We ran HSE06 on r2SCAN geometries on the nearest metal to an H on metal at an O vacancy holding two H (charge 0) in amorphous oxide with a metal composition of In:Ga:Zn = 1:3:6 (remark: such values missed their lab check; a learned potential made the glass; some sites include a lasting rearrangement of the glass) and found that its mean absolute ⁷¹Ga quadrupolar coupling constant C_Q over 7 sites where that atom is Ga is 19.4 MHz, its minimum absolute ⁷¹Ga quadrupolar coupling constant C_Q among 7 sites where that atom is Ga is 8.6 MHz, its absolute ⁷¹Ga C_Q (highest of 7 sites where that metal is Ga) is 31.5 MHz and its SD (1σ) of absolute ⁷¹Ga C_Q values (7 Ga sites) is 8.2 MHz.